Task: estimate the HSE06 result for MgMnRhPt(1 1 0) surface in F4̄3m (6.5 Å slab).
Answer: work function 4.37 eV

Task: estimate the v2-sregTM result for Ti₆O(0 1 0) surface in Cmmm (12.2 Å slab).
Answer: work function 3.62 eV

Q: What does PBEsol give for VMn₅Ga₄(1 1 0) surface in P4/mmm (8.0 Å slab) (remark: doubtful)?
A: The work function is 4.78 eV.

Q: What does PBEsol give for Y₂Rh₂Zn(0 1 0) surface in C2/c (10.6 Å slab)?
A: The work function is 3.38 eV.